Simulation summary

sulfur at the Σ5 (210)[001] symmetric tilt grain boundary in fcc copper, one impurity atom per 0.86 nm² / r2SCAN meta-GGA (remark: this method missed its lab check) / segregation energy from a substitutional site in bulk Cu (negative if bound) (most stable site) -1.16 eV